Simulation summary

Bi2S3 (C2/m); r2SCAN+rVV10; average volume of bismuth atoms by Bader partitioning: 22.8 Å3; average volume of sulfur atoms by Bader partitioning: 29.7 Å3
Ba₆TeSe₃Cl₂ (No. 12); r2SCAN+rVV10; average volume of barium atoms by Bader partitioning: 29.8 Å3; average volume of tellurium atoms by Bader partitioning: 52.6 Å3; average volume of selenium atoms by Bader partitioning: 42.0 Å3; average volume of chlorine atoms by Bader partitioning: 35.3 Å3